{"formula": "As1 Fr1 Zn1", "sg": "No. 187", "case": "Ag atom occupying a Zn lattice site, 1 out of 12", "xc": "PET-MAD-S 1.6 (machine-learned potential)", "substitution energy [eV]": 0.9}
{"formula": "La3ScZn4", "sg": "P4/mmm", "case": "Ti substituting for Sc, 1 in 4", "xc": "r2SCAN+SOC", "substitution energy [eV]": 0.6}
{"formula": "MgHfIr2", "sg": "P4/mmm", "case": "Cd substituting for Mg, 1 in 8", "xc": "rVV10", "remark": "doubtful: it includes the strain energy of another functional's geometry", "substitution energy [eV]": 1.2}
{"formula": "chalcopyrite AgInSe2", "sg": "I-42d", "case": "Si substituting for In, 1 in 10", "xc": "PBEsol", "remark": "doubtful", "substitution energy [eV]": 1.2}
{"formula": "Bi2 Ni1 O8 Pt1", "sg": "No. 10", "case": "Zr atom occupying a Bi lattice site, 1 out of 4", "xc": "PBEsol", "remark": "doubtful: the cells may be in different spin or electronic states, so their differences needn't come from the stated change", "substitution energy [eV]": -6.9}
{"formula": "gallium(II) sulfide", "sg": "No. 166", "case": "Pd atom occupying a S lattice site, 1 out of 14", "xc": "r2SCAN+D3(BJ)", "substitution energy [eV]": 2.2}
{"formula": "LaTaGe", "sg": "P4/nmm", "case": "Ga substituting for Ge, 1 in 8", "xc": "r2SCAN+SOC", "remark": "doubtful: it includes the strain energy of another functional's geometry", "substitution energy [eV]": 0.9}
{"formula": "YAgIn5", "sg": "P4/mmm", "case": "Cd substituting for Ag, 1 in 4", "xc": "PBEsol", "substitution energy [eV]": 0.5}
{"formula": "BeAg2SiTe4", "sg": "I-4", "case": "In substituting for Si, 1 in 4", "xc": "PET-OMat-S (machine-learned potential)", "substitution energy [eV]": -0.6}
{"formula": "Cu3Au-type TiPt3", "case": "As atom occupying a Pt lattice site, 1 out of 24", "xc": "HSE06", "substitution energy [eV]": 3.1}
{"formula": "rhombohedral barium bismuthate", "case": "Hf atom occupying a Ba lattice site, 1 out of 8", "xc": "rev-vdW-DF2", "remark": "doubtful: it includes the strain energy of another functional's geometry", "substitution energy [eV]": -2.2}
{"formula": "Ba1 Zn2", "sg": "No. 74", "case": "Sr atom occupying a Ba lattice site, 1 out of 8", "xc": "r²SCAN", "substitution energy [eV]": -0.1}